{"formula": "Ge(100)-(2×1) with one SH and one H per dimer, all SH on the same side of the dimer row", "case": "reaction S-H* + Si2Cl6 → S-Si(SiCl3)Cl2* + HCl (first ligand exchange; SiCl3 = trichlorosilyl), in-plane supercell area 1.28 nm²", "xc": "transition-state theory on HSE06-D3(BJ)//r2SCAN+rVV10", "remark": "r2SCAN+rVV10 missed its lab check on barriers", "log10 of the rate of crossing the barrier in s⁻¹ (from the gas at 1 Torr, per free site, 100 °C)": -5.0, "log10 of the rate of crossing the barrier in s⁻¹ (from the gas at 1 Torr, per free site, 200 °C)": -4.1, "log10 of the rate of crossing the barrier in s⁻¹ (from the gas at 1 Torr, per free site, 300 °C)": -3.4, "log10 of the rate of crossing the barrier in s⁻¹ (from the gas at 1 Torr, per free site, 400 °C)": -2.9, "log10 of the rate constant of crossing the barrier in s⁻¹ (from the adsorbed state, 100 °C)": 0.4, "log10 of the rate constant of crossing the barrier in s⁻¹ (from the adsorbed state, 200 °C)": 2.8}
{"formula": "hydroxylated α-cristobalite SiO2(101) (single silanols, 4.9 OH/nm²)", "case": "reaction O-ZnCl* + H2O → O-Zn(OH)* + HCl (co-reactant's ligand exchange; following O-H* + ZnCl2 → O-ZnCl* + HCl; the grafted Zn is bonded to one O and one OH of the surface), A_cell = 1.63 nm²", "xc": "transition-state theory on rev-vdW-DF2//r2SCAN+rVV10", "remark": "r2SCAN+rVV10 missed its lab check on barriers; the products lie above the transition state", "log10 of the rate of crossing the barrier in s⁻¹ (from the gas at 1 Torr, per free site, 200 °C)": -1.2, "log10 of the rate of crossing the barrier in s⁻¹ (from the gas at 1 Torr, per free site, 300 °C)": -0.7, "log10 of the rate of crossing the barrier in s⁻¹ (from the gas at 1 Torr, per free site, 400 °C)": -0.3, "log10 of the rate constant of crossing the barrier in s⁻¹ (from the adsorbed state, 100 °C)": -2.9, "log10 of the rate constant of crossing the barrier in s⁻¹ (from the adsorbed state, 200 °C)": 0.3, "log10 of the rate constant of crossing the barrier in s⁻¹ (from the adsorbed state, 300 °C)": 2.3}